| formula | space group | system | theory | remark | ΔE_sub [eV] |
|---|---|---|---|---|---|
| CaScSe2 | P4/mmm | Na substituting for Ca, 1 in 8 | DFT-LDA | doubtful: it includes the strain energy of another functional's geometry | 1.14 |